Si substituting for Ni at the coincidence interface of Pnma NiSi(010) with two sheets of graphene, one antisite atom per 1.13 nm², matched at 4:21 surface cells, rotated by 12.6°, graphene strained by 2.4% and 1% / r2SCAN+rVV10 (remark: not checked against measurements; an idealized interface, with no sites tried inside the graphene) / antisite free-surface segregation energy, NiSi fracture surface vs bulk NiSi substitutional site (negative if favourable) -2.63 eV